* substitutional Zn on an Al site near the amorphous Al$_2$O$_3$/amorphous InGaZn$_4$O$_7$ interface, distance to interface 1 = 2.1 Å, in a-Al$_2$O$_3$, O coordination number 4: DFT-HSE06 (remark: one site in one model) spin-only total magnetic moment of the supercell, charge state -1 0.00 μB, nearest-neighbor distance of the Zn atom, to O, charge state -1 1.918 Å, IAO charge on the zinc atom (q = -1) 1.54 e
* N occupying the oxygen site in amorphous 1:2:1 In-Ga-Zn oxide, E$_F$ at the CB minimum, chemical potentials set to half the N$_2$ and O$_2$ energies, oxygen site previously 1.84 Å from Ga, 1.92 Å from Zn and 2.10 Å from In: HSE06 (relaxed in HSE06) (remark: a learned potential made the glass; not checked against measurements, and a related check on crystals missed; one site in one model) ΔE$_f$ (charge +1) 6.10 eV, ΔE$_f$ (charge 0) 4.45 eV